At the CHGNet 0.3.0 (machine-learned potential) level, CdMgO3Zn in P3m1 (-0.75% [1-100] uniaxial strain) shows a lowest optical phonon at the zone centre (negative if imaginary) of 68.66 cm⁻¹.

According to PET-OMat-S (machine-learned potential), CuAu-ordered Ga2SbAs in P-4m2 has a lowest optical phonon at the zone centre (negative if imaginary) of 64.21 cm⁻¹.